compound & space group & system & functional & remark & result \\
\hline
C8H6Br2HgN4 & P2_1/c & electrons in the conduction band & r²SCAN + spin-orbit coupling & - & highest power factor over relaxation time (300 K) 7.5 ×10¹⁰ W/(m K² s); highest power factor over relaxation time (600 K) 9.2 ×10¹⁰ W/(m K² s); highest power factor over relaxation time (900 K) 9.4 ×10¹⁰ W/(m K² s) \\
Mg2SnO4 & Pbam & electrons in the conduction band & HSE06 + spin-orbit coupling & - & highest power factor over relaxation time (300 K) 2.4 ×10¹⁰ W/(m K² s); highest power factor over relaxation time (600 K) 6.6 ×10¹⁰ W/(m K² s); highest power factor over relaxation time (900 K) 12 ×10¹⁰ W/(m K² s) \\
Sr2IrNbO6 & C2/m & hole transport & r²SCAN + spin-orbit coupling & The undoped crystal's own electrons and holes change the coefficient by 10 μV/K or more up to 10¹⁸ per cm³ at 900 K, and the second set's often at heavier doping and lower temperature too. Those values hang on the gap, and on giving electrons and holes the same relaxation time. r2SCAN usually makes a gap too narrow. HSE06 gives these bands a gap of 2.55 eV & highest power factor over relaxation time (300 K) 21 ×10¹⁰ W/(m K² s); highest power factor over relaxation time (600 K) 35 ×10¹⁰ W/(m K² s); highest power factor over relaxation time (900 K) 42 ×10¹⁰ W/(m K² s) \\
Ag3TaSe2S2 & Cmm2 & hole transport & r²SCAN + spin-orbit coupling & - & highest power factor over relaxation time (with a coefficient of at least 100 microvolt per K, 300 K) 15 ×10¹⁰ W/(m K² s) \\
cubic CsSrCl3 & - & hole transport & HSE06 + spin-orbit coupling & - & highest power factor over relaxation time (300 K) 24 ×10¹⁰ W/(m K² s); highest power factor over relaxation time (600 K) 41 ×10¹⁰ W/(m K² s); highest power factor over relaxation time (900 K) 46 ×10¹⁰ W/(m K² s) \\
GaPO3S & P1 & hole transport & HSE06 + spin-orbit coupling & - & highest power factor over relaxation time (300 K) 9.8 ×10¹⁰ W/(m K² s); highest power factor over relaxation time (600 K) 12 ×10¹⁰ W/(m K² s); highest power factor over relaxation time (900 K) 11 ×10¹⁰ W/(m K² s) \\
RbMnO4 & Pnma & holes & HSE06 + spin-orbit coupling & The holes are so heavy that they may hop rather than move in bands, which the calculation assumes & highest power factor over relaxation time (300 K) 9.2 ×10¹⁰ W/(m K² s); highest power factor over relaxation time (600 K) 13 ×10¹⁰ W/(m K² s); highest power factor over relaxation time (900 K) 14 ×10¹⁰ W/(m K² s) \\
Sr4Hf3TiO12 & P-1 & hole transport & HSE06 + spin-orbit coupling & - & highest power factor over relaxation time (300 K) 24 ×10¹⁰ W/(m K² s); highest power factor over relaxation time (600 K) 42 ×10¹⁰ W/(m K² s); highest power factor over relaxation time (900 K) 49 ×10¹⁰ W/(m K² s) \\
Rb3VO(CO3)(O2)2 & Cm & electrons in the conduction band & HSE06 + spin-orbit coupling & The electrons are so heavy that they may hop rather than move in bands, which the calculation assumes & highest power factor over relaxation time (300 K) 4.3 ×10¹⁰ W/(m K² s); highest power factor over relaxation time (600 K) 3.4 ×10¹⁰ W/(m K² s); highest power factor over relaxation time (900 K) 2.6 ×10¹⁰ W/(m K² s) \\
α-Hf2O(PO4)2 & C2/m & electrons & HSE06 + spin-orbit coupling & - & highest power factor over relaxation time (300 K) 10 ×10¹⁰ W/(m K² s); highest power factor over relaxation time (600 K) 14 ×10¹⁰ W/(m K² s); highest power factor over relaxation time (900 K) 15 ×10¹⁰ W/(m K² s) \\
Ag3(NO3)2(N3) & Cmc2_1 & electrons in the conduction band & HSE06 + spin-orbit coupling & - & highest power factor over relaxation time (300 K) 18 ×10¹⁰ W/(m K² s); highest power factor over relaxation time (600 K) 30 ×10¹⁰ W/(m K² s); highest power factor over relaxation time (900 K) 34 ×10¹⁰ W/(m K² s) \\
Cd2SnGeP4 & I-4 & hole transport & r²SCAN + spin-orbit coupling & The undoped crystal's own electrons and holes change the coefficient by 10 μV/K or more up to 10¹⁸ per cm³ at 900 K, and the second set's often at heavier doping and lower temperature too. Those values hang on the gap, and on giving electrons and holes the same relaxation time. r2SCAN usually makes a gap too narrow. HSE06 gives these bands a gap of 1.44 eV & highest power factor over relaxation time (with a coefficient of at least 100 microvolt per K, 300 K) 12 ×10¹⁰ W/(m K² s) \\